Calculated properties

r2SCAN meta-GGA run on Sr2Cu2HfS5 (C2/m), at 300 K finished: lattice thermal conductivity = 1.7 W/(m K), isotopically pure lattice thermal conductivity = 1.8 W/(m K), lattice thermal conductivity in 100 nm grains = 1.4 W/(m K), lattice thermal diffusivity = 0.93 mm²/s, isochoric heat capacity = 1.87 MJ/(m³ K), heat capacity weighted anharmonic linewidth percent of frequency = 4.3
r2SCAN+rVV10 run on Cd₂Sn₂Sb₃As (C2), T/K = 600 finished: lattice thermal conductivity (a) = 2.0 W/(m K), lattice thermal conductivity (b) = 2.0 W/(m K), lattice thermal conductivity (c) = 1.9 W/(m K)
r2SCAN meta-GGA run on Sr3UZr2N6 (C2/m), at 300 K (remark: metallic, and in good metals electrons carry most of the heat; the lattice part leaves out scattering by electrons, so may be too high) finished: lattice thermal conductivity = 7.1 W/(m K), isotopically pure lattice thermal conductivity = 7.1 W/(m K), lattice thermal conductivity in 100 nm grains = 4.8 W/(m K), lattice thermal diffusivity = 3.0 mm²/s, isochoric heat capacity = 2.33 MJ/(m³ K), heat capacity weighted anharmonic linewidth percent of frequency = 2.2
r2SCAN+rVV10 run on Mg₂Ga₂Se₃S₂ (P3̄m1), T/K = 300 finished: lattice thermal conductivity = 8.1 W/(m K), isotopically pure lattice thermal conductivity = 8.4 W/(m K), lattice thermal conductivity in 100 nm grains = 5.0 W/(m K), lattice thermal diffusivity = 4.7 mm²/s, isochoric heat capacity = 1.73 MJ/(m³ K), heat capacity weighted anharmonic linewidth percent of frequency = 1.8
r2SCAN meta-GGA run on lanthanum zinc arsenide LaZn₃As₃ (Pnma), T/K = 300 finished: lattice thermal conductivity = 1.8 W/(m K), isotopically pure lattice thermal conductivity = 1.9 W/(m K), lattice thermal conductivity in 100 nm grains = 1.3 W/(m K), lattice thermal diffusivity = 0.99 mm²/s, isochoric heat capacity = 1.86 MJ/(m³ K), heat capacity weighted anharmonic linewidth percent of frequency = 2.7
r2SCAN meta-GGA run on VAsO₄ (P2₁/c), T/K = 300 finished: lattice thermal conductivity (a) = 1.9 W/(m K), lattice thermal conductivity (b) = 1.7 W/(m K), lattice thermal conductivity (c) = 1.1 W/(m K)
r2SCAN meta-GGA run on iron uranium sulfide FeU₂S₅ (C2/c), T/K = 600 finished: lattice thermal conductivity (a) = 1.2 W/(m K), lattice thermal conductivity (b) = 1.1 W/(m K), lattice thermal conductivity (c) = 1.4 W/(m K)
r2SCAN+U run on strontium manganese hafnium oxide Sr₂MnHfO₆ (C2/m), T/K = 300 finished: lattice thermal conductivity = 4.6 W/(m K), isotopically pure lattice thermal conductivity = 4.6 W/(m K), lattice thermal conductivity in 100 nm grains = 4.0 W/(m K), lattice thermal diffusivity = 1.7 mm²/s, isochoric heat capacity = 2.69 MJ/(m³ K), heat capacity weighted anharmonic linewidth percent of frequency = 2.4
r2SCAN meta-GGA run on rubidium palladium fluoride Rb₂PdF₆ (P6₃mc), T/K = 300 finished: lattice thermal conductivity (a) = 0.78 W/(m K), lattice thermal conductivity (b) = 0.78 W/(m K), lattice thermal conductivity (c) = 0.62 W/(m K)
r2SCAN meta-GGA run on calcium aluminum arsenide CaAl₂As₂ (R3̄m), T/K = 600 finished: lattice thermal conductivity (a) = 6.7 W/(m K), lattice thermal conductivity (b) = 6.7 W/(m K), lattice thermal conductivity (c) = 5.8 W/(m K)
r2SCAN+rVV10 run on BaSrAs4 (Pm), at 600 K (remark: metallic, and in good metals electrons carry most of the heat; the lattice part leaves out scattering by electrons, so may be too high) finished: lattice thermal conductivity (a) = 1.0 W/(m K), lattice thermal conductivity (b) = 2.1 W/(m K), lattice thermal conductivity (c) = 0.71 W/(m K)
r2SCAN meta-GGA run on TiMnIrSn (F-43m), at 600 K finished: lattice thermal conductivity = 1.8 W/(m K), isotopically pure lattice thermal conductivity = 1.8 W/(m K), lattice thermal conductivity in 100 nm grains = 1.5 W/(m K), lattice thermal diffusivity = 0.70 mm²/s, isochoric heat capacity = 2.57 MJ/(m³ K), heat capacity weighted anharmonic linewidth percent of frequency = 6.2
r2SCAN+rVV10 run on VO(AsO₄) (P2₁/c), T/K = 300 finished: lattice thermal conductivity = 7.1 W/(m K), isotopically pure lattice thermal conductivity = 7.1 W/(m K), lattice thermal conductivity in 100 nm grains = 5.1 W/(m K), lattice thermal diffusivity = 2.9 mm²/s, isochoric heat capacity = 2.46 MJ/(m³ K), heat capacity weighted anharmonic linewidth percent of frequency = 1.5
r2SCAN meta-GGA run on double perovskite Sr₂CaMoO₆, T/K = 300 finished: lattice thermal conductivity = 2.3 W/(m K), isotopically pure lattice thermal conductivity = 2.3 W/(m K), lattice thermal conductivity in 100 nm grains = 1.8 W/(m K), lattice thermal diffusivity = 0.95 mm²/s, isochoric heat capacity = 2.42 MJ/(m³ K), heat capacity weighted anharmonic linewidth percent of frequency = 3.9
r2SCAN meta-GGA run on lithium barium uranium sulfide Li₂Ba₂US₅ (C2/m), T/K = 600 finished: lattice thermal conductivity = 1.3 W/(m K), isotopically pure lattice thermal conductivity = 1.3 W/(m K), lattice thermal conductivity in 100 nm grains = 1.1 W/(m K), lattice thermal diffusivity = 0.82 mm²/s, isochoric heat capacity = 1.64 MJ/(m³ K), heat capacity weighted anharmonic linewidth percent of frequency = 5.3
r2SCAN meta-GGA run on Au₃AsS₃ (R3c), T/K = 600 finished: lattice thermal conductivity (a) = 0.39 W/(m K), lattice thermal conductivity (b) = 0.39 W/(m K), lattice thermal conductivity (c) = 0.46 W/(m K)
r2SCAN+rVV10 run on MgAl₂TeSe₃ (P1), T/K = 300 finished: lattice thermal conductivity (a) = 6.4 W/(m K), lattice thermal conductivity (b) = 6.6 W/(m K), lattice thermal conductivity (c) = 8.5 W/(m K)
r2SCAN meta-GGA run on Ho(SeO3)F (P21/c), at 600 K finished: lattice thermal conductivity = 1.7 W/(m K), isotopically pure lattice thermal conductivity = 1.7 W/(m K), lattice thermal conductivity in 100 nm grains = 1.5 W/(m K), lattice thermal diffusivity = 0.58 mm²/s, isochoric heat capacity = 2.91 MJ/(m³ K), heat capacity weighted anharmonic linewidth percent of frequency = 4.9
r2SCAN+U run on NiAu2GaO6 (C2/c), at 300 K finished: lattice thermal conductivity = 12 W/(m K), isotopically pure lattice thermal conductivity = 12 W/(m K), lattice thermal conductivity in 100 nm grains = 6.8 W/(m K), lattice thermal diffusivity = 4.5 mm²/s, isochoric heat capacity = 2.76 MJ/(m³ K), heat capacity weighted anharmonic linewidth percent of frequency = 1.5
r2SCAN meta-GGA run on RhSbS₃ (Pnma), T/K = 300 finished: lattice thermal conductivity = 5.2 W/(m K), isotopically pure lattice thermal conductivity = 5.3 W/(m K), lattice thermal conductivity in 100 nm grains = 3.6 W/(m K), lattice thermal diffusivity = 2.8 mm²/s, isochoric heat capacity = 1.86 MJ/(m³ K), heat capacity weighted anharmonic linewidth percent of frequency = 1.1
r2SCAN meta-GGA run on sodium copper zirconium sulfide Na₂Cu₂ZrS₄ (C2/m), T/K = 300 finished: lattice thermal conductivity = 1.8 W/(m K), isotopically pure lattice thermal conductivity = 1.8 W/(m K), lattice thermal conductivity in 100 nm grains = 1.5 W/(m K), lattice thermal diffusivity = 0.87 mm²/s, isochoric heat capacity = 2.08 MJ/(m³ K), heat capacity weighted anharmonic linewidth percent of frequency = 5.1
r2SCAN+rVV10 run on MgAl₂Te₃Se (P1), T/K = 600 finished: lattice thermal conductivity = 2.7 W/(m K), isotopically pure lattice thermal conductivity = 2.8 W/(m K), lattice thermal conductivity in 100 nm grains = 1.8 W/(m K), lattice thermal diffusivity = 2.0 mm²/s, isochoric heat capacity = 1.33 MJ/(m³ K), heat capacity weighted anharmonic linewidth percent of frequency = 1.9
r2SCAN+rVV10 run on Ag₂InGaTe₂Se₂ (C2), T/K = 300 finished: lattice thermal conductivity = 0.58 W/(m K), isotopically pure lattice thermal conductivity = 0.58 W/(m K), lattice thermal conductivity in 100 nm grains = 0.51 W/(m K), lattice thermal diffusivity = 0.42 mm²/s, isochoric heat capacity = 1.39 MJ/(m³ K), heat capacity weighted anharmonic linewidth percent of frequency = 6.5
r2SCAN meta-GGA run on intermetallic WCo₇ (P6̄m2), T/K = 600 (remark: metallic, and in good metals electrons carry most of the heat; by PBEsol, their part is 27 W/(m K) at 300 K; the lattice part leaves out scattering by electrons, so may be too high) finished: lattice thermal conductivity = 4.1 W/(m K), isotopically pure lattice thermal conductivity = 4.1 W/(m K), lattice thermal conductivity in 100 nm grains = 3.5 W/(m K), lattice thermal diffusivity = 1.1 mm²/s, isochoric heat capacity = 3.66 MJ/(m³ K), heat capacity weighted anharmonic linewidth percent of frequency = 2.1